DFT results

Within DFT-r2SCAN, a single additional Cl atom in NiSi (space group Pnma, No. 62) (having taken the site of one Si, which it pushed off) (remark: another form has nearly the same energy) is found to have a distance from the Cl defect atom to the nearest Si site of the perfect lattice of 0.45 Å.